* Ta3WN4 (P-6m2), Mo substituting for Ta (site 2 of 2), 1 in 12: AM05 near-Fermi-level density of states (DOS, window half-width ≈ 0.4 eV) 0.314 states/eV per atom
* Ni17Th2 (P63/mmc, #194), neutral Th-site vacancy (20-fold site), simulation box of 38 atoms: DFT-r2SCAN near-Fermi-level density of states (DOS, window half-width ≈ 0.4 eV) 1.096 states/eV per atom, electron spin polarization in an energy window around EF -67.22 %, total magnetization of the cell 18.21 μ_B, maximum local spin moment 0.874 μ_B
* Ge3Si(10-11) surface (R-3m, #166), 10.3 Å film with H-terminated surfaces: DFT-PBEsol slab thickness between the outermost non-H nuclei 9.595 Å, smallest separation between two non-hydrogen atoms 2.352 Å
* AlGaPSb(11-20) surface (P3m1, #156), d_slab = 6.1 Å: DFT (LDA) calculated lowest direct band-gap energy E_dir 0.721 eV
* Au, slab model of the (110) surface, thickness ≈ 9 Å, Ni substituted for the outermost Au: DFT (LDA) net magnetic moment μ 0.17 μB per atom
* Al3As2P(100) surface (I-4m2, #119), d_slab = 5.9 Å: RPBE EA 4.89 eV
* CN5Zr6 (C2/m, #12): DFT-PBE mean atomic volume 12.3 A^3/atom
* In2N3Y(010) surface (Immm, #71), d_slab = 9.7 Å: DFT-r2SCAN EA 3.47 eV
* CdSe2TeZn2 (P3m1, #156): Stillinger-Weber (force field) bulk modulus K 66 GPa
* Ag5HgO6Sb (P-31c, #163): DFT-r2SCAN lattice parameter along the a axis 5.945 Å, unit cell dimension c 12.35 Å
* Al2AsSb (P1, #1), Si atom occupying an As lattice site (site 3 of 3), sublattice concentration 1/6: DFT-PBE lattice parameter along the a axis 4.202 Å, b-axis length 7.305 Å, unit cell dimension c 11.24 Å, average of the 4 shortest interatomic distances from the doping site 2.465 Å, relative variation of the volume per atom -0.261 %
* AlAsPTl (P3m1, #156): DFT-PBE calculated energy separation between the highest filled and lowest empty states 0.000 eV